First-principles data

Crystal & Space group & System & Functional & Remark & Result \\
\hline
the reaction Co(CO)4* → Co(CO)3* + CO* on Co/Si-terminated CoSi(100) precovered with 3.4 CO per nm² & - & 1.17 nm² cell & optB88-vdW//rev-vdW-DF2 & the same calculation in rev-vdW-DF2 missed its lab check on clean surfaces' barriers; only an estimate, as no saddle converged; the top lies below the separated reactants or products & apparent activation barrier, referenced to the gas-phase reactant -2.70 eV \\
bare Ru(0001) & - & band of the symmetric Ru-Si stretch of SiH bonded to three Ru (one mode per cell) at the reacting site before the step SiH2* → SiH* + H* (earlier: SiH4 dissociates at its bond to H, then the fragment gives H to the face), 1.0 nm² cell & GGA-PBEsol & such values missed their lab check in r2SCAN+rVV10; one H had left the Si atom beforehand, which the equation doesn't show & band position (harmonic approximation) 424 cm-1 \\
hydroxylated m-ZrO$_2$(001) slab carrying 7.5 bridging OH groups per square nanometre & - & reaction O-Zr(NMe2)3* + H2O → O-Zr(NMe2)2(OH)* + HNMe2 (co-reactant's ligand exchange; following O-H* + Zr(NMe2)4 → O-Zr(NMe2)3* + HNMe2; the grafted Zr is bonded to two O and one OH of the surface), simulation box cross-sectional area: 1.07 nm2 & RPBE//r2SCAN+rVV10 & r2SCAN+rVV10 missed its lab check on barriers; a higher saddle may lie on the way; a lower path may exist; the barrier may be largely the molecule's release from another site & intrinsic activation energy (adsorbed state to transition state) 0.97 eV; ΔE‡ relative to separated reactants 0.85 eV; reverse activation barrier E$_a$,r with respect to the adsorbed products 1.02 eV \\
rhombohedral BaTiO3 & R3m & Se on O's site & DD-RSH-CAM & - & (4+/2+) transition level above the valence band 1.95 eV; (4+/2+) transition level below the conduction band 3.24 eV; (2+/0) transition level above the valence band 2.28 eV; (2+/0) transition level below the conduction band 2.91 eV \\